Calculated properties

Within rev-vdW-DF2, the neutral bromine self-interstitial in WCl₃Br (Immm) (supercell of 30 atoms) (remark: doubtful: the moment doesn't fit the electron count, so bands are partly filled on this k-mesh) is found to have a net spin moment of the cell of 0.547 μB and a largest spin moment on one atom of 0.143 μB.

Within HSE06, an aluminum substitutional on platinum in PtRhSi (F-43m) (on 1 of 8 sublattice sites) is found to have a density of states within about 0.4 eV of the Fermi level of 0.192 states/eV per atom.